Simulation summary

1. Mg₂Ta₂O₇ (space group C2/m): HSE06+BSE median energy of optical transitions 8.984 eV
2. CsICl₆ (space group R3̄), biaxial ε_∥ = -4.5%, (0001) plane: DFT-PBEsol median energy of optical transitions 4.340 eV, mean in-plane stress σ_∥ (positive = tensile) -1.462 GPa
3. ordered Sc₀.₁₂₅Al₀.₇₅Ga₀.₁₂₅N (space group P3m1), +1.2% uniaxial strain parallel to [0001]: DFT (r2SCAN) median energy of optical transitions 8.659 eV, strain energy 1.474 meV per atom, uniaxial stress (tension positive) 3.814 GPa
4. BeNa₂GeS₄ (space group I4̄): HSE06+BSE median energy of optical transitions 6.483 eV
5. ordered Mg₂Zn₀.₅Hg₀.₅As₂ (space group P3m1), -3% uniaxial strain parallel to [0001]: DFT-PBEsol median energy of optical transitions 2.881 eV, strain energy 5.242 meV per atom, uniaxial stress (tension positive) -2.611 GPa
6. Sr2ZrTiO6 (space group P4/mmm), on the lattice of Ba2ZrTiO6: DFT-PBEsol median energy of optical transitions 6.505 eV
7. SrNb₂Se₆ (space group P3̄1m): HSE06+BSE median energy of optical transitions 2.003 eV
8. SrAsH (space group R3m), +1.5% biaxial strain in the (0001) plane: WC median energy of optical transitions 3.704 eV